First-principles data

## trigonal NiCo₂Si₆ (space group P-3m1, No. 164)
r2SCAN results
ΔH_f: -0.43 eV per atom

## NbTaSTe3 (space group P3m1)
LDA results
remark: doubtful: it includes the strain energy of another functional's geometry
ΔH_f: -0.58 eV per atom